compound & space group & case & experimental value & method & WF [eV] \\
\hline
TiTaRe2 & R-3m & (01-15) surface & - & GGA-PBEsol & 4.48 \\
rhombohedral Ba2BiCdO6 & R-3 & (10-11) surface & - & r²SCAN & 4.21 \\
orthorhombic Cu6Al2Si & Immm & (103) surface & - & r²SCAN & 4.71 \\
cubic W3Mo & Fm-3m & (331) surface & - & r²SCAN & 4.39 \\
orthorhombic Pd4H3 & Cmmm & (001) surface & - & r²SCAN & 5.14 \\
hexagonal TaC & P63/mmc & (10-12) surface & TaC (Fm-3m): work function = 3.93 eV (298 K) & r²SCAN & 3.81 \\
monoclinic MgSi & P21/m & (013) surface & - & r²SCAN & 4.25 \\
orthorhombic BaPd3Sb4 & Cmcm & (010) surface & - & r²SCAN & 4.16 \\
trigonal Sc4Hf2Tc3Al3 & P-3m1 & (01-12) surface & - & r²SCAN & 3.79 \\
trigonal InBi2 & P-3m1 & (01-11) surface & - & r2SCAN+rVV10 & 4.10 \\
tetragonal Pt2B & P42/mnm & (110) surface & - & r²SCAN & 4.91 \\
LaSi2 & P6/mmm & (10-11) surface & - & r²SCAN & 3.81 \\
tetragonal RhGa8 & I4/mcm & (211) surface & - & r²SCAN & 4.36 \\
tetragonal Ta13Nb2 & P42/mnm & (001) surface & - & GGA-PBEsol & 4.08 \\
orthorhombic Mg2TiB6 & Pbam & (021) surface & - & r²SCAN & 3.88 \\
trigonal Na3Mn6Ga2As6Te2 & P-3m1 & (0001) surface & - & r²SCAN & 2.98 \\
TaPt2 & Immm & (031) surface & - & r²SCAN & 4.99 \\
hexagonal CoZn3 & P63/mmc & (10-10) surface & - & r²SCAN & 4.48 \\
orthorhombic TiVC2 & Pmmn & (102) surface & - & r²SCAN & 4.06 \\
cubic KBa3Ta4O12 & Im-3m & (211) surface & - & r²SCAN & 2.18 \\
CrNiSb2 & P-3m1 & (01-12) surface & - & r²SCAN & 4.54 \\
hexagonal InSnBi & P63/mmc & (11-22) surface & - & r2SCAN+rVV10 & 4.23 \\
hexagonal TaAs & P-6m2 & (11-20) surface & - & r2SCAN+rVV10 & 4.37 \\
HfN & P63/mmc & (10-11) surface & HfN (Fm-3m): work function = 3.7 eV & r²SCAN & 3.15 \\